Computed values

DFT-r2SCAN gives Ag_Au (site 3 of 4) in Pd₃Au₈ (C2/m, no. 12) (sublattice concentration 1/24) a substitutional energy of -0.08 eV. HISS predicts that Ta_Ti (next to 12 Ti) in Ti₄Zn (I4/mmm, no. 139) (sublattice concentration 1/20) (remark: doubtful: it relaxed to a cell whose proportions differ from the given one's by over 8%) has a density of states N(E) averaged over approximately E_F ± 0.4 eV of 0.640 states/eV per atom. SOGGA gives Co_As in cadmium diarsenide (I4₁22, no. 98) (sublattice concentration 1/16) a theoretical energy of the lowest unoccupied state relative to the highest occupied state of 0.000 eV. PBEsol+D3(BJ) gives an ordered Ba₀.₂₅Sr₀.₇₅S(110) slab (P4/mmm, no. 123) (6.1 Å thick) an electron affinity χ of 1.49 eV. DFT-r2SCAN gives Ba₆IrO₂ (C2/m, no. 12) an enthalpy of formation of -1.26 eV per atom. DFT-PBEsol predicts that a RbLiCd₃O₄(010) slab (Cm, no. 8) (7.3 Å thick) has an electron affinity χ of 3.66 eV. DFT-r2SCAN gives Ge_In in BaAuZnIn (R3m, no. 160) (sublattice concentration 1/8) a substitutional energy of 0.26 eV. r2SCAN0 gives Co_Li (site 1 of 2) in Li₂BeSiTe₄ (I4̄, no. 82) (sublattice concentration 1/8) a theoretical energy of the lowest unoccupied state relative to the highest occupied state of 1.609 eV, a total spin magnetic moment of the cell of 2 Bohr magnetons and a max. atomic spin moment m_s of 1.971 Bohr magnetons.